Simulation summary

HISS predicts that a neutral indium vacancy (site 3 of 7) in rhombohedral In7PAs4Sb2 (#160) (supercell of 42 atoms) has a calculated HOMO-LUMO gap of 0.000 eV.
DFT (PBEsol) gives chromium replacing tin in tetragonal rutile tin dioxide (on 1 of 8 sublattice sites) a calculated HOMO-LUMO gap of 0.018 eV.
DFT (PBEsol) predicts that zirconium replacing hafnium in cubic HfRh3B (#221) (on 1 of 7 sublattice sites) has a calculated HOMO-LUMO gap of 0.000 eV.
hybrid DFT (HSE06) predicts that In5AlP5Sb (P3m1) has a calculated HOMO-LUMO gap of 0.032 eV.
DD-r2SCANH gives I substituting for S (site 2 of 3) in Sr2SiS4 (P21/m) (1 in 16) a calculated HOMO-LUMO gap of 2.445 eV, a total spin magnetic moment of the cell of 1 μB and a max. atomic spin moment ms of 0.239 μB.
DD-r2SCANH gives tin replacing phosphorus (site 3 of 5) in monoclinic In4Al4P7As (#3) (on 1 of 14 sublattice sites) a calculated HOMO-LUMO gap of 0.000 eV and a max. atomic spin moment ms of 0.262 μB.
M06-SX gives monoclinic In4NP2As (#6) a calculated HOMO-LUMO gap of 0.118 eV.
ωB97X predicts that Co substituting for P in AgCu2PS4 (Pmn21) (1 in 4) has a calculated HOMO-LUMO gap of 4.963 eV.
rVV10 predicts that a neutral indium vacancy (site 2 of 5) in trigonal In5GaSe6 (#156) (supercell of 36 atoms) has a calculated HOMO-LUMO gap of 0.000 eV.
HSE12s gives a neutral fluorine vacancy in trigonal MgCrF6 (#149) (supercell of 24 atoms) a calculated HOMO-LUMO gap of 1.868 eV, a total spin magnetic moment of the cell of 7 μB and a max. atomic spin moment ms of 2.497 μB.
DFT (PBEsol) gives iridium replacing copper in delafossite copper indium oxide (on 1 of 13 sublattice sites) (remark: doubtful: the moment doesn't fit the electron count, so bands are partly filled on this k-mesh) a calculated HOMO-LUMO gap of 0.000 eV.
DFT (PBEsol) predicts that Ru substituting for Fe in Ac2FeN3 (Immm) (1 in 6) (remark: doubtful: the cell isn't fully relaxed) has a calculated HOMO-LUMO gap of 0.000 eV.
DFT-LDA predicts that manganese replacing vanadium in tetragonal vanadium nitride (#109) (on 1 of 18 sublattice sites) (remark: doubtful: the moment doesn't fit the electron count, so bands are partly filled on this k-mesh) has a calculated HOMO-LUMO gap of 0.000 eV.
DD-r2SCANH predicts that calcium replacing lanthanum in tetragonal lanthanum vanadate (on 1 of 6 sublattice sites) has a calculated HOMO-LUMO gap of 0.000 eV, a total spin magnetic moment of the cell of 1 μB and a max. atomic spin moment ms of 0.162 μB.
TASK gives gadolinium replacing indium (4-fold site) in tetragonal indium monotelluride (#140) (on 1 of 16 sublattice sites) a calculated HOMO-LUMO gap of 0.000 eV.
hybrid DFT (HSE06) gives a neutral gallium-on-phosphorus antisite defect (next to 4 In) in orthorhombic In2GaP3 (#31) (supercell of 24 atoms) (remark: doubtful: the moment doesn't fit the electron count, so bands are partly filled on this k-mesh) a calculated HOMO-LUMO gap of 0.000 eV, a total spin magnetic moment of the cell of 1 μB and a max. atomic spin moment ms of 0.147 μB.